With r²SCAN+SOC, we obtain for K4WO5 (P-1) a hole-band spin splitting of 0.00 meV, a valence-band spin-splitting coefficient α of 0.00 eV Å, a spin splitting of the conduction band of 0.00 meV and a k-linear conduction-band spin-splitting coefficient of 0.00 eV Å.

Calculations on ordered LiSn0.5Ge0.5Cl3 (R3) with r²SCAN+SOC yield a hole-band spin splitting of 7 meV, a spin splitting of the conduction band of 36 meV and a k-linear conduction-band spin-splitting coefficient of 0.29 eV Å.

Calculations on SrAgSeF (P4/nmm) with r²SCAN+SOC yield a hole-band spin splitting of 0.00 meV, a valence-band spin-splitting coefficient α of 0.00 eV Å, a spin splitting of the conduction band of 0.00 meV and a k-linear conduction-band spin-splitting coefficient of 0.00 eV Å.

Calculations on RbSrF3 (P4/mbm) with r²SCAN+SOC yield a hole-band spin splitting of 0.00 meV, a valence-band spin-splitting coefficient α of 0.00 eV Å, a spin splitting of the conduction band of 0.00 meV and a k-linear conduction-band spin-splitting coefficient of 0.00 eV Å.

With r²SCAN+SOC, we obtain for ZrTeSe4 (P2/m) a hole-band spin splitting of 0.00 meV, a valence-band spin-splitting coefficient α of 0.00 eV Å, a spin splitting of the conduction band of 0.00 meV and a k-linear conduction-band spin-splitting coefficient of 0.00 eV Å.

With r²SCAN+SOC, we obtain for Cs3AuF2 (Pmc2_1) a hole-band spin splitting of 0.00 meV, a spin splitting of the conduction band of 0.00 meV and a k-linear conduction-band spin-splitting coefficient of 0.15 eV Å.

With r²SCAN+SOC, we obtain for Sr2LaBiO6 (P2_1/c) a hole-band spin splitting of 0.00 meV, a valence-band spin-splitting coefficient α of 0.00 eV Å, a spin splitting of the conduction band of 0.00 meV and a k-linear conduction-band spin-splitting coefficient of 0.00 eV Å.

With r²SCAN+SOC, we obtain for Bi2Al4O9 (Pbam) a hole-band spin splitting of 0.00 meV, a valence-band spin-splitting coefficient α of 0.00 eV Å, a spin splitting of the conduction band of 0.00 meV and a k-linear conduction-band spin-splitting coefficient of 0.00 eV Å.

With r²SCAN+SOC, we obtain for Rb2Zn2Se2S (C2/m) a hole-band spin splitting of 0.00 meV, a valence-band spin-splitting coefficient α of 0.00 eV Å, a spin splitting of the conduction band of 0.00 meV and a k-linear conduction-band spin-splitting coefficient of 0.00 eV Å.

With r²SCAN+SOC, we obtain for Ba3Ga2(HPO3)6 (R-3) a hole-band spin splitting of 0.00 meV, a valence-band spin-splitting coefficient α of 0.00 eV Å, a spin splitting of the conduction band of 0.00 meV and a k-linear conduction-band spin-splitting coefficient of 0.00 eV Å.

With r²SCAN+SOC, we obtain for C13H8ClNO4 (Cc) a hole-band spin splitting of 0.00 meV and a spin splitting of the conduction band of 0.00 meV.

Calculations on RbTa(AsO4)2 (C2/m) with r²SCAN+SOC yield a hole-band spin splitting of 0.00 meV, a valence-band spin-splitting coefficient α of 0.00 eV Å, a spin splitting of the conduction band of 0.00 meV and a k-linear conduction-band spin-splitting coefficient of 0.00 eV Å.

Calculations on Pa2SnS6 (C2/c) with r²SCAN+SOC yield a hole-band spin splitting of 0.00 meV, a valence-band spin-splitting coefficient α of 0.00 eV Å, a spin splitting of the conduction band of 0.00 meV and a k-linear conduction-band spin-splitting coefficient of 0.00 eV Å.

Calculations on BiHfNbO6 (P42nm) with r²SCAN+SOC yield a hole-band spin splitting of 15 meV, a spin splitting of the conduction band of 95 meV and a k-linear conduction-band spin-splitting coefficient of 0.64 eV Å.

Calculations on TlIn4Br5 (Immm) with r²SCAN+SOC yield a hole-band spin splitting of 0.00 meV, a valence-band spin-splitting coefficient α of 0.00 eV Å, a spin splitting of the conduction band of 0.00 meV and a k-linear conduction-band spin-splitting coefficient of 0.00 eV Å.

Calculations on CsRb4CuSb2 (R-3m) with r²SCAN+SOC yield a hole-band spin splitting of 0.00 meV, a valence-band spin-splitting coefficient α of 0.00 eV Å, a spin splitting of the conduction band of 0.00 meV and a k-linear conduction-band spin-splitting coefficient of 0.00 eV Å.

With r²SCAN+SOC, we obtain for Rb2LiLuCl6 (Fm-3m) a hole-band spin splitting of 0.00 meV, a valence-band spin-splitting coefficient α of 0.00 eV Å, a Δ_SO (conduction band) of 0.18 eV, a spin splitting of the conduction band of 0.00 meV and a k-linear conduction-band spin-splitting coefficient of 0.00 eV Å.

Calculations on SrInI3 (Cmcm) with r²SCAN+SOC yield a hole-band spin splitting of 0.00 meV, a valence-band spin-splitting coefficient α of 0.00 eV Å, a spin splitting of the conduction band of 0.00 meV and a k-linear conduction-band spin-splitting coefficient of 0.00 eV Å.

With r²SCAN+SOC, we obtain for C4H18B10N2 (C2/c) a hole-band spin splitting of 0.00 meV, a valence-band spin-splitting coefficient α of 0.00 eV Å, a spin splitting of the conduction band of 0.00 meV and a k-linear conduction-band spin-splitting coefficient of 0.00 eV Å.

Calculations on K2C3O5N4 (P2_1/c) with r²SCAN+SOC yield a hole-band spin splitting of 0.00 meV, a valence-band spin-splitting coefficient α of 0.00 eV Å, a spin splitting of the conduction band of 0.00 meV and a k-linear conduction-band spin-splitting coefficient of 0.00 eV Å.

Calculations on Cs4PtTe (P4/mmm) with r²SCAN+SOC yield a hole-band spin splitting of 0.00 meV, a valence-band spin-splitting coefficient α of 0.00 eV Å, a spin splitting of the conduction band of 0.00 meV and a k-linear conduction-band spin-splitting coefficient of 0.00 eV Å.

Calculations on LaY2In3Te6 (C2/m) with r²SCAN+SOC yield a hole-band spin splitting of 0.00 meV, a valence-band spin-splitting coefficient α of 0.00 eV Å, a spin splitting of the conduction band of 0.00 meV and a k-linear conduction-band spin-splitting coefficient of 0.00 eV Å.

With r²SCAN+SOC, we obtain for YCuSnTe3 (P2_1/m) a hole-band spin splitting of 0.00 meV, a valence-band spin-splitting coefficient α of 0.00 eV Å, a spin splitting of the conduction band of 0.00 meV and a k-linear conduction-band spin-splitting coefficient of 0.00 eV Å.

Calculations on Mg2ZnMoN4 (I-42m) with r²SCAN+SOC yield a hole-band spin splitting of 12 meV, a spin splitting of the conduction band of 0.00 meV and a k-linear conduction-band spin-splitting coefficient of 0.09 eV Å.